double perovskite Sr2AlTaO6 in Fm-3m, Bi substituting for Ta, 1 in 4
functional: PBEsol
energy of substitution: 8.45 eV

(100)-oriented As2CaO8V surface in C2/m, 8.0-Å-thick slab
functional: HSEsol
maximum spin magnetic moment on a single atom: 0.315 μB

Zr3S2Se4 in P3m1
functional: rVV10
formation enthalpy: -1.44 eV/atom

GeIr4Pb3 in Pmm2
functional: PBEsol
calculated bandgap: 0.00 eV

Y5Al3C4 in P4/mbm, P substituting for C (next to 1 Al), 1 in 16
functional: HSE06
energy of substitution: -0.92 eV

(110)-oriented GaLa3O surface in C2/m, 12.4-Å-thick slab
functional: HSE06
work function: 2.33 eV

(100)-oriented CoIr8 surface in I4/mmm, 16.1-Å-thick slab
functional: MACE-MPA-0 (machine-learned potential)
surface formation energy: 2.92 J m-2

CoIrTi in Imma
functional: r²SCAN
calculated density: 12.00 g/cc
average distance from each atom to its closest neighbor: 2.525 Å
lattice parameter along the a axis: 4.705 Å
b: 5.139 Å
lattice parameter c: 6.845 Å
average nearest-neighbor distance around Co (CN = 6): 2.412 Å

AgCrTe2 in R-3m
functional: r²SCAN
density of states within about 0.2 eV of the Fermi energy: 0.073 states/eV per atom
spin polarization P close to the Fermi level: 87.04 %
maximum spin magnetic moment on a single atom: 3.259 μB

AgNiPt4Rh3 in Fmm2
functional: HSE06
magnetic moment: 0.79 μB per atom

half-Heusler LiZnAs in F-43m, neutral As interstitial, 48-atom cell
functional: DD-r2SCANH
calculated E_LUMO − E_HOMO: 0.567 eV
net spin magnetization integrated over the cell: 1 μB
maximum spin magnetic moment on a single atom: 0.192 μB

HgZn4S2Te3 in Cm, Sb substituting for Zn (site 1 of 4), 1 in 12
functional: r²SCAN
lattice parameter along the a axis: 14.22 Å
b: 4.146 Å
lattice parameter c: 10.49 Å
doped-site bond distance d_avg, averaged over the 4 nearest neighbours: 2.944 Å
ΔV/V (per-atom volumes): 1.886 %